NbCo4Ni in #216, neutral antisite niobium on the nickel sublattice, supercell of 24 atoms by DFT (r2SCAN) → density of states within about 0.4 eV of the Fermi energy 0.966 states/eV per atom, spin polarization near the Fermi level -32.07 %, largest on-site spin moment 1.760 μ_B
molybdenum triboride in #166, phosphorus on the boron site, 1 in every 24 substituted by r²SCAN+D3(BJ) → density of states within about 0.4 eV of the Fermi energy 0.195 states/eV per atom
ZrTaSi2C4 in P1 by DFT (r2SCAN) → density of states within about 0.4 eV of the Fermi energy 0.238 states/eV per atom, mixing energy relative to TaSiC2 and ZrSiC2 in the Cm structure -8.691 meV atom⁻¹
rock-salt titanium(III) nitride in #225 by optB88-vdW → density of states within about 0.4 eV of the Fermi energy 0.425 states/eV per atom